Q: What does r²SCAN give for AlTa5P2 [I4/mcm]?
A: The computed band gap in the presence of spin-orbit coupling is 0.00 eV.

Task: estimate the r2SCAN+rVV10 result for C8H9BF5NS [P-1].
Answer: magnitude of e²qQ/h at the N site 2.06 MHz, N NQR frequency ν_NQR (highest line) 1.73 MHz, electric field gradient Vzz at S 23.7 ×10²¹ V/m², quadrupole asymmetry parameter for sulfur 0.81, magnitude of e²qQ/h at the S site 39.8 MHz and S NQR frequency ν_NQR (highest line) 22.0 MHz

Task: estimate the r²SCAN result for ZrMg7 [I4/mmm].
Answer: mean atoms-in-molecules (AIM) charge on Mg 0.48 e and mean atoms-in-molecules (AIM) charge on Zr -3.35 e

Task: estimate the r²SCAN result for In4AgSc5 [P4/mmm].
Answer: real part of the dielectric function at 633 nm 2.0 and imaginary part of the dielectric function at 633 nm 16

Q: What does r²SCAN give for Ga3Ru4Cr [I4/mmm]?
A: The NN Ru–Ga separation is 2.58 Å and the NN Cr–Ru separation is 2.61 Å.

Q: What does r²SCAN give for Pt3Cu2Zn4 [C2/m]?
A: The perceptual lightness L* is 83, the a* value is 2, the b* coordinate in CIELAB colour space is 7 and the CIELAB chroma is 8.

Q: What does r²SCAN give for YZrRh [Pmmn]?
A: The product of resistivity and electron mean free path along the least favourable axis is 55.0 ×10⁻¹⁶ Ω m².

Q: What does r2SCAN+rVV10 shifted to the HSE06 gap give for Ac2TbRb3Se6 [C2/m] (remark: 4f levels left out)?
A: The direct optical absorption onset E_onset at 1 μm⁻¹ is 3.42 eV, the computed absorption onset relative to the band gap is 0.32 eV, the direct optical absorption onset E_onset at 10 μm⁻¹ is 3.59 eV, the α at 589 nm (direct transitions only) is 0.00 per μm and the maximum theoretical PV efficiency for a 0.5-micrometer-thick absorber (direct absorption only) is 1.5 %.

Task: estimate the r²SCAN result for Zn8Zr3Sc [P3m1].
Answer: average volume per atom 16.6 Å3/atom

Q: What does r²SCAN give for BaNiSi3 [I4mm]?
A: The NN Ni–Si separation is 2.36 Å, the minimum Si–Si interatomic distance is 2.59 Å and the NN Ba–Si separation is 3.21 Å.

Q: What does r²SCAN give for RuCr2V [F-43m]?
A: The formation energy from the elements is -0.07 eV/atom.

Task: estimate the r²SCAN result for Cu2RhSr [R3m].
Answer: real part of the dielectric function at 633 nm 0.19 and imaginary part of the dielectric function at 633 nm 16